DFT results

According to r2SCAN, Cs2RbSnF6 [R-3m] has a nearest neighbours (Sn–F) of 1.97 Å, a nearest neighbours (Rb–F) of 2.67 Å and a nearest neighbours (Cs–F) of 2.87 Å.